Calculated properties

crystal & space group & theory & wavenumber of the lowest-lying q = 0 optical phonon computed with an ML potential (negative for an unstable mode) [cm^-1] & highest Γ-point phonon frequency without LO-TO splitting (machine-learning potential) [cm^-1] & lowest vibrational wavenumber among modes that double the unit cell (machine-learned force field, negative when imaginary) [cm^-1] & MLIP minimum phonon frequency ω$_{min}$ (negative if imaginary, otherwise 0) [cm^-1] & highest phonon wavenumber calculated with a machine-learning force field [cm^-1] & ⟨ω$_{ph}$⟩ (ML potential) [cm^-1] \\
\hline
Au$_2$SbI & C2/m & PET-MAD, harmonic, on a structure that the potential relaxed and DFT didn't & 2 & 175 & 1 & 0 & 180 & 80 \\